Computed values

- gaseous SOBr2, name: thionyl bromide: G0W0@ωB97X-D3(BJ)//ωB97X-D3(BJ) IE of occupied level 1, numbered from the top with degenerate levels merged 10.6 eV, IE of occupied level 2, numbered from the top with degenerate levels merged 10.9 eV, IE of occupied level 3, numbered from the top with degenerate levels merged 11.3 eV, IE of occupied level 4, numbered from the top with degenerate levels merged 11.7 eV, IE of occupied level 5, numbered from the top with degenerate levels merged 12.4 eV, IE of occupied level 6, numbered from the top with degenerate levels merged 12.4 eV
- gaseous Cu(NH3), name: amminecopper: G0W0@ωB97X-D3(BJ)//ωB97X-D3(BJ) (remark: not checked against measurements) IE of occupied level 1, numbered from the top with degenerate levels merged 5.6 eV, IE of occupied level 2, numbered from the top with degenerate levels merged 8.0 eV, IE of occupied level 3, numbered from the top with degenerate levels merged 8.5 eV, IE of occupied level 4, numbered from the top with degenerate levels merged 8.8 eV, IE of occupied level 5, numbered from the top with degenerate levels merged 13.1 eV, IE of occupied level 6, numbered from the top with degenerate levels merged 13.5 eV